Calculated properties

SrLaCuO4 (space group I4mm), (100) surface, 3.8 Å film | r²SCAN (remark: doubtful: it includes the strain energy of another functional's geometry) | specific surface energy: 0.97 J m-2